First-principles data

Within r2SCAN+rVV10, cesium hydride in Fd-3m is found to have a magnetic moment of 0.00 μB/atom.

Within HSE06, Ca2MgP2 in Pmc2_1 is found to have a formation energy of -1.07 eV/atom.

Within derived from the filling of voids (a learned potential's choice of filling), LiTi2V2O6 in C2 (element: Li) is found to have an interstitial lithium storage capacity of 87 mAh/g.

LiRa2OsO6 in Fm-3m was studied in r2SCAN, where its maximum local magnetic moment equals 0.45 μB, its volume magnetization μ0M equals 0.08 T, its absolute spin polarisation at the Fermi level equals 92 % and its magnetic energy difference ΔE = E_other − EFM (lowest-energy other order) equals 18 meV per magnetic atom.

TlF in Cmcm was studied in PBE, where its formation energy equals -1.72 eV/atom. In the lab, TlF (rhomb, Pbcm) shows a formation enthalpy of -325.5 kJ/mol (298 K).

Within r2SCAN, Ca4U2O9 in C2/c is found to have a ρ of 5.88 g cm⁻³, an energy relative to competing phases of 37 meV/atom and a cohesive energy per atom of 6.43 eV/atom.

BaRuO2N in Imma was studied in r2SCAN, where its mean atomic volume equals 12.9 Å³/atom.

AgHgI3 in Cc was studied in r2SCAN+rVV10, where its bulk modulus B0 equals 17 GPa.

Within r2SCAN+D4, N2S3ClF in P2_1 is found to have a mean atomic volume of 20.4 Å³/atom.

CsBaAu3 in Pm-3m was studied in r2SCAN+rVV10, where its formation energy equals -0.10 eV/atom.

KTl2GaF6 in C2/m was studied in r2SCAN+rVV10, where its ρ equals 6.34 g cm⁻³, its energy relative to competing phases equals -7 meV/atom and its cohesive energy per atom equals 4.03 eV/atom.

Within HSE06, CaMgCu2As2 in P4/nmm is found to have a formation energy of -0.66 eV/atom.

K2BaS2 in P-3m1 was studied in r2SCAN, where its ρ equals 2.83 g cm⁻³, its energy relative to competing phases equals 50 meV/atom and its cohesive energy per atom equals 3.61 eV/atom.

Within r2SCAN+rVV10, LaMgPd in P-62m is found to have a magnetic moment of 0.00 μB/atom.

Within r2SCAN, WCoSi in Pnma is found to have a computed bandgap energy of 0.00 eV.

Mn4CoGe4 in Pmm2 was studied in r2SCAN, where its computed bandgap energy equals 0.00 eV.